{"formula": "ordered Zr0.5Ti0.5Al3", "sg": "P4/nmm", "case": "superlattice with a 2 + 2 repeat", "xc": "GGA-PBEsol", "average volume per atom [A^3/atom]": 16.3}
{"formula": "CsK2Au3As2", "sg": "R-3m", "xc": "PET-OMAD-S+D3(BJ) (machine-learned potential)", "Voigt–Reuss–Hill shear modulus [GPa]": 14.55, "polycrystalline Young's modulus (Hill) [GPa]": 38.23, "c11 [GPa]": 51.74, "c12 [GPa]": 22.60, "c13 [GPa]": 24.81, "c33 [GPa]": 62.28}